Computed values

Calculations on GaV₄S₈ (F4̄3m) with revPBE+D3 yield a net magnetization of 0.08 μB/atom. Experiment gives it a saturation moment per atom of 0.062 μB.